According to DFT (PBEsol), NiSi (MnP-type), (011) twin boundary, Al on Ni site (one impurity atom per 0.66 nm²) (remark: not checked against measurements) has a segregation energy at the most stable site, relative to a substitutional site in bulk NiSi (negative = favorable segregation) of -0.67 eV.